Computed values

BHSe [#186]; HSE06+D3; heat of formation -0.2 eV/atom